First-principles data

Compound & Symmetry & System & Method & Remark & Result \\
\hline
h-BN & - & point defect B(N), at the measured lattice, charge -1, spin 1/2, about C3v symmetry, nucleus: N with 3 B at 1.44 to 1.45 Å, 3.27 Å from the atom with the most spin, mean of 3 alike & DD-PBE0 on HSE06 geometries & - & ¹⁴N Fermi contact hyperfine constant 3.99 MHz; ¹⁴N anisotropic hyperfine constant b (A∥ = a + 2b) 0.91 MHz; e²Qq/h (¹⁴N) -0.18 MHz; spin-up minus spin-down electron count in the atom's Voronoi cell 0.019 electrons \\
AlN & - & Y(Al)-B(Al), charge +1, spin 1/2, about Cs symmetry, nucleus: N with 1 B at 1.46 Å, 2 Al at 1.91 to 1.92 Å and 1 Y at 2.22 Å, 3.31 Å from the atom with the most spin & HSE06 hybrid DFT & - & ¹⁴N Fermi contact hyperfine constant 0.94 MHz; ¹⁴N anisotropic hyperfine constant b (A∥ = a + 2b) 1.15 MHz; e²Qq/h (¹⁴N) 1.06 MHz; nuclear quadrupole coupling asymmetry η 0.09; spin-up minus spin-down electron count in the atom's Voronoi cell 0.019 electrons; s-projected spin magnetization within the atom's PAW sphere 0.001 electrons \\
beta-Si3N4 & - & vanadium replacing silicon, charge -1, spin 1, about Cs symmetry, nucleus: N with 2 Si at 1.68 Å and 1 V at 1.88 Å, 1.88 Å from the atom with the most spin & DD-PBE0 on HSE06 geometries & - & ¹⁴N Fermi contact hyperfine constant -4.15 MHz; ¹⁴N anisotropic hyperfine constant b (A∥ = a + 2b) 0.24 MHz; e²Qq/h (¹⁴N) 1.30 MHz; spin-up minus spin-down electron count in the atom's Voronoi cell 0.009 electrons \\
wurtzite GaN & P63mc & Ca on Ga's site next to Mn on Ga's site, charge 0, spin 3/2, about Cs symmetry, nucleus: N with 1 Mn at 1.77 Å, 2 Ga at 1.97 Å and 1 Ca at 2.29 Å, 1.77 Å from the atom with the most spin & PBEsol on HSE06 geometries & - & ¹⁴N Fermi contact hyperfine constant -2.55 MHz; ¹⁴N anisotropic hyperfine constant b (A∥ = a + 2b) -1.07 MHz; e²Qq/h (¹⁴N) 1.17 MHz; spin-up minus spin-down electron count in the atom's Voronoi cell 0.013 electrons \\
alpha-Al2O3 & R-3c & Mg on Al's site next to N on O's site, charge +3, spin 1/2, about C1 symmetry, nucleus: N with 2 O at 1.34 to 1.35 Å and 1 Mg at 2.11 Å, part of the defect and with the most spin & DD-PBE0 on HSE06 geometries & - & ¹⁴N Fermi contact hyperfine constant 45.4 MHz; ¹⁴N anisotropic hyperfine constant b (A∥ = a + 2b) 41.5 MHz; e²Qq/h (¹⁴N) 4.79 MHz; spin-up minus spin-down electron count in the atom's Voronoi cell 0.672 electrons \\
monoclinic ZrO2 & - & N(O)-La(Zr), charge +3, spin 1/2, on the O site with 3 Zr at a mean 2.09 Å, about C1 symmetry, nucleus: N with 2 O at 1.34 to 1.36 Å, 2 Zr at 2.54 to 2.58 Å and 1 La at 3.00 Å, part of the defect and with the most spin & DD-PBE0 on HSE06 geometries & - & ¹⁴N Fermi contact hyperfine constant 39.1 MHz; ¹⁴N anisotropic hyperfine constant b (A∥ = a + 2b) 40.3 MHz; e²Qq/h (¹⁴N) 4.87 MHz; spin-up minus spin-down electron count in the atom's Voronoi cell 0.650 electrons \\
Si2N2O & Cmc21 & B on Si's site next to C on N's site, charge -1, spin 1/2, about C1 symmetry, nucleus: N with 3 Si at 1.72 to 1.73 Å, 2.83 Å from the atom with the most spin & HSE06 hybrid DFT & - & ¹⁴N Fermi contact hyperfine constant 7.80 MHz; ¹⁴N anisotropic hyperfine constant b (A∥ = a + 2b) 1.42 MHz; e²Qq/h (¹⁴N) -2.07 MHz; nuclear quadrupole coupling asymmetry η 0.07; spin-up minus spin-down electron count in the atom's Voronoi cell 0.027 electrons; s-projected spin magnetization within the atom's PAW sphere 0.003 electrons \\
ordered Hf0.5Zr0.5O2 & Pc & N(O)-N(O), polar orthorhombic phase, Hf and Zr in alternate (001) planes, charge -1, spin 1/2, on the O site with 2 Hf and 1 Zr at a mean 2.11 Å and the O site with 2 Hf and 2 Zr at a mean 2.19 Å, about C1 symmetry, nucleus: N with 2 Hf at 2.10 to 2.17 Å and 1 Zr at 2.21 Å, part of the defect and with the most spin & PBEsol on HSE06 geometries & this charge is never the stable one & ¹⁴N Fermi contact hyperfine constant 14.7 MHz; ¹⁴N anisotropic hyperfine constant b (A∥ = a + 2b) 31.3 MHz; e²Qq/h (¹⁴N) 5.28 MHz; spin-up minus spin-down electron count in the atom's Voronoi cell 0.710 electrons \\